{"compound": "GaInB2N4", "space_group": "No. 121", "system": "-0.8% uniaxial strain along [001]", "method": "PBEsol", "average volume per atom [Å³/atom]": 9}
{"compound": "SrCaPdGa", "space_group": "Amm2", "method": "LDA", "average volume per atom [Å³/atom]": 25}
{"compound": "CsBC", "space_group": "No. 187", "method": "PBEsol+D3(BJ)", "average volume per atom [Å³/atom]": 14}
{"compound": "Hg2Cd4STe5", "space_group": "No. 156", "system": "+2% biaxial strain in the (0001) plane", "method": "TM", "average volume per atom [Å³/atom]": 34}
{"compound": "Pt3HfS8", "space_group": "No. 164", "method": "MACE-MPA-0+D3(BJ) (machine-learned potential)", "average volume per atom [Å³/atom]": 19}
{"compound": "CdCu2SiSe2Te2", "space_group": "No. 42", "method": "r2SCAN", "average volume per atom [Å³/atom]": 25}
{"compound": "In6Cd4O12Te", "space_group": "No. 217", "method": "PBEsol", "average volume per atom [Å³/atom]": 20}
{"compound": "Bi3Mg4Cs", "space_group": "No. 123", "method": "HSE03", "average volume per atom [Å³/atom]": 34}